{"formula": "GaSiF5", "sg": "Immm", "xc": "r2SCAN", "V/N [Å³/atom]": 15.5}
{"formula": "TmIr", "sg": "Pm-3m", "xc": "r2SCAN", "absorptive part of the interband relative permittivity at 3 eV": 5.7, "absorptive part of the interband relative permittivity at 5 eV": 14}
{"formula": "PdAuTe4", "sg": "C2/m", "xc": "r2SCAN+rVV10", "real relative permittivity (n² − k²) at 633 nm": -24, "Im(ε) at 633 nm": 19}
{"formula": "Au₄RhSc", "sg": "C2/m, monoclinic", "xc": "r2SCAN", "real relative permittivity (n² − k²) at 633 nm": 1.4, "Im(ε) at 633 nm": 21}
{"formula": "AcTlF₄", "sg": "I4₁/amd, tetragonal", "xc": "r2SCAN", "in-plane (ab) hole effective mass [m0]": 3.6, "effective mass of holes in the c direction [m0]": 19}
{"formula": "Cu₃BaF₉", "sg": "Amm2, orthorhombic", "xc": "r2SCAN", "electron effective mass m* [m0]": 5.20}
{"formula": "SrTaO3", "sg": "Imma", "xc": "r2SCAN", "volume-normalised absorption cross-section of a small spherical particle in water over 400–700 nm [μm²/μm³]": 30, "volume-normalised absorption cross-section of a small spherical particle in water over 700–1350 nm [μm²/μm³]": 39}
{"formula": "Mg4In2Sn3", "sg": "P-1", "xc": "r2SCAN", "Bader partial charge averaged over Mg sites [e]": 1.43, "Bader partial charge averaged over In sites [e]": -1.03, "Bader partial charge averaged over Sn sites [e]": -1.22}
{"formula": "C30H20Cu4N2O16", "sg": "P-1", "xc": "r2SCAN+rVV10", "valence-band hole effective mass at an angle of 11° to the reciprocal axis a* [m0]": 40}
{"formula": "PbClF", "sg": "Pnma, orthorhombic", "xc": "r2SCAN", "electron m* (∥ b) [m0]": 0.52, "electron m* (∥ a) [m0]": 0.57, "electron effective mass along c [m0]": 1.6}
{"formula": "NbCsCl₆", "sg": "C2/c, monoclinic", "xc": "r2SCAN+rVV10", "C46 [GPa]": 0.9}
{"formula": "CdLiSI", "sg": "R3m, rhombohedral", "xc": "HSE06", "theoretical minimum vertical gap between the valence and conduction bands [eV]": 2.77, "theoretical band-gap energy (incl. SOC) [eV]": 2.61, "theoretical lowest direct energy gap with spin–orbit effects [eV]": 2.61}
{"formula": "Hf5Fe4Pd", "sg": "P4/mmm", "xc": "r2SCAN", "C11 [GPa]": 257, "C12 [GPa]": 94.9, "C13 [GPa]": 98.8, "C33 [GPa]": 280, "C44 [GPa]": 57.5, "C66 [GPa]": 63.5}
{"formula": "Mg2Rh2Ge3", "sg": "C2/m", "xc": "r2SCAN", "absorptive part of the interband relative permittivity at 0.5 eV": 44, "absorptive part of the interband relative permittivity at 0.75 eV": 32, "absorptive part of the interband relative permittivity at 1 eV": 26, "absorptive part of the interband relative permittivity at 1.25 eV": 18, "absorptive part of the interband relative permittivity at 1.5 eV": 15, "absorptive part of the interband relative permittivity at 2 eV": 16}
{"formula": "BiAsO4", "sg": "I41/a", "xc": "r2SCAN", "arsenic 4p occupation number per atom": 1.2, "occupied As 4p band centre relative to the VBM [eV]": -5.06, "oxygen 2p occupation number per atom": 5.0, "occupied O 2p band centre relative to the VBM [eV]": -2.78}
{"formula": "Pt6InSb", "sg": "P4/mmm", "xc": "r2SCAN", "antimony 5s occupation number per atom": 1.7, "normalized first moment of the occupied Sb 5s projected density of states about EF [eV]": -10.44, "antimony 5p occupation number per atom": 2.9, "normalized first moment of the occupied Sb 5p projected density of states about EF [eV]": -6.11}
{"formula": "PuAg₂Ba₃O₉", "sg": "P3̄m1, trigonal", "xc": "r2SCAN", "DOS at the Fermi level [per eV per atom]": 0.14}
{"formula": "V₁₆CrO₄₁", "sg": "Pmm2, orthorhombic", "xc": "r2SCAN+U+rVV10", "Bader partial charge averaged over Cr sites [e]": 2.08, "Bader partial charge averaged over V sites [e]": 2.30, "Bader partial charge averaged over O sites [e]": -0.95}
{"formula": "SnCuAgTe₃", "sg": "P2₁/m, monoclinic", "xc": "r2SCAN+rVV10", "bulk modulus [GPa]": 41}
{"formula": "ReTb₃O₇", "sg": "Amm2, orthorhombic", "xc": "r2SCAN", "remark": "4f levels left out; 4f moments left out", "∂Eg/∂p [meV/GPa]": -0.8, "theoretical volume deformation potential of the band gap aV [eV]": 0.11, "theoretical dE_g^dir/d ln V [eV]": 0.33, "d ln M/d ln V": 0.23, "bulk modulus −V(∂P/∂V) [GPa]": 135}
{"formula": "Al₃Ta₃C", "sg": "Fd3̄m, cubic", "xc": "r2SCAN", "remark": "metallic, and in good metals electrons carry most of the heat", "Pugh's ratio B/G": 1.65, "longitudinal sound velocity vL [km/s]": 5.94, "sound velocity vT (shear mode) [km/s]": 3.44, "Debye-averaged speed of sound [km/s]": 3.81, "ΘD [K]": 466, "minimum lattice thermal conductivity [W m⁻¹ K⁻¹]": 1.2}
{"formula": "CuK₄CsAs₂", "sg": "P6₃/mmc, hexagonal", "xc": "r2SCAN+rVV10", "energy separation ΔE to the next valence band [eV]": 0.00}
{"formula": "IrPdZnIn", "sg": "Pmmm", "xc": "r2SCAN", "absorptive part of the interband relative permittivity at 3 eV": 11, "absorptive part of the interband relative permittivity at 5 eV": 6.5}
{"formula": "C₉H₁₀BrNO₄S", "sg": "P1̄, triclinic", "xc": "r2SCAN+rVV10", "∂Eg/∂p [meV/GPa]": -167, "theoretical volume deformation potential of the band gap aV [eV]": 1.97, "theoretical dE_g^dir/d ln V [eV]": 1.65, "bulk modulus −V(∂P/∂V) [GPa]": 11.8}
{"formula": "Zr₂Hf₂Mg", "sg": "C2/c, monoclinic", "xc": "r2SCAN", "DOS at the Fermi level [per eV per atom]": 0.97}
{"formula": "Np₂YLi₃Se₆", "sg": "C2/m, monoclinic", "case": "237Np Mössbauer spectroscopy", "xc": "r2SCAN", "isomeric shift of Np referred to NpAl₂ [mm/s]": 22}
{"formula": "Sc5IrPt4", "sg": "P4/mmm", "xc": "r2SCAN", "wavelength at the reflectance minimum [nm]": 440, "reflectance R(λ_dip) [%]": 18}
{"formula": "Sr₂CrCO₃F₅", "sg": "P2₁/c, monoclinic", "xc": "r2SCAN+U", "Bader partial charge averaged over Sr sites [e]": 1.74, "Bader partial charge averaged over Cr sites [e]": 2.02, "Bader partial charge averaged over C sites [e]": 2.36, "Bader partial charge averaged over O sites [e]": -1.31, "Bader partial charge averaged over F sites [e]": -0.78}
{"formula": "Ag₂RbAsS₄", "sg": "I4̄2m, tetragonal", "xc": "r2SCAN+rVV10", "Bader partial charge averaged over Rb sites [e]": 0.81, "Bader partial charge averaged over Ag sites [e]": 0.45, "Bader partial charge averaged over As sites [e]": 1.19, "Bader partial charge averaged over S sites [e]": -0.72}
{"formula": "Pt₄PdSr₂Si₃", "sg": "P4̄m2, tetragonal", "xc": "r2SCAN", "wavelength at the reflectance minimum [nm]": 480, "reflectance R(λ_dip) [%]": 46}
{"formula": "Pd₁₂Ca₂Si₇", "sg": "P3̄, trigonal", "xc": "r2SCAN", "nearest-neighbour bond length d(Pd–Si) [Å]": 2.43, "nearest-neighbour bond length d(Ca–Si) [Å]": 3.08}
{"formula": "ZnLiKS₂", "sg": "I4̄m2, tetragonal", "xc": "r2SCAN", "C11 [GPa]": 87.1, "C12 [GPa]": 9.0, "C13 [GPa]": 15.0, "C33 [GPa]": 56.3, "C44 [GPa]": 10.0, "C66 [GPa]": 23.1}